Calculated properties

Q: What does transition-state theory on optB88-vdW//r²SCAN+rVV10 (no better than guessing on published processes) give for the initial uptake of tricarbonyl(trimethylenemethane)ruthenium after the inhibitor butanal (100 Pa; a full layer wherever it stays) on pristine Mo(110) compared to a-SiO2 with a surface OH density of 4.1 per nm² (precursor pressure of 10 Pa) (remark: r2SCAN+rVV10 missed its lab check on sticking probabilities; first steps on ideal surfaces, not a film's selectivity; one patch of a glass that a learned potential made; the reference surface relaxed to a lower form; the slab has a lower form; this approach missed its lab check on selectivity; uptake on Mo(110) may be too high)?
A: The base-10 logarithm of the uptake rate on Mo(110) relative to SiO2 at 150 °C is -34.7.